Computed values

Formula & Space group & Case & Method & Remark & Defect formation energy [eV] \\
\hline
CdGeIn$_{2}$N$_{4}$ & I$\bar{4}$2m, no. 121 & neutral Ge vacancy, pure-element reservoirs, 32-atom supercell & PBEsol & - & 9.4 \\
eta2-AlCu & C2/m & neutral Cu vacancy (site 2 of 3), 30-atom cell, Al-rich & revTPSS & doubtful: it includes the strain energy of another functional's geometry & 0.6 \\
Ga$_{2}$In$_{2}$PSb$_{3}$ & Cm, no. 8 & neutral In vacancy (site 3 of 4), pure-element reservoirs, 48-atom supercell & r²SCAN & doubtful & 1.8 \\
Ag$_{3}$Al$_{4}$ & R3, no. 146 & neutral Ag antisite on the Al site (site 1 of 2), supercell of 28 atoms, under aluminum-rich conditions & r²SCAN+SOC & doubtful: it includes the strain energy of another functional's geometry & -0.2 \\
Y3O4Cl & Cmcm & neutral O vacancy (site 1 of 3), 32-atom cell, from the pure elements & PBEsol & - & 6.6 \\
Ti3W & Cmcm & neutral W-on-Ti antisite (14-fold site), 32-atom cell, W-rich & PET-OMAD-S (machine-learned potential) & - & 0.2 \\
Cd$_{5}$Rh$_{2}$ & Pbam, no. 55 & neutral interstitial Ar atom, supercell of 28 atoms, under rhodium-rich conditions & PBEsol & - & 4.1 \\
Ba$_{2}$O$_{6}$SnTi & Fm$\bar{3}$m, no. 225 & neutral Sn interstitial, pure-element reservoirs, 30-atom supercell & PBEsol & - & 8.7 \\